Calculated properties

DFT (r2SCAN) run on diamond cubic Si in Fd-3m, C on Si's site next to interstitial H, charge -1, C3v symmetry, local vibrational mode: the 4th highest of 4 finished: change in harmonic wavenumber upon deuteration at the defect's H site = -8.5 cm⁻¹, ν(H)/ν(D) (harmonic, H → D at the defect) = 1.016, harmonic vibrational frequency shift on substituting ¹³C for the defect's ¹²C = -8.8 cm⁻¹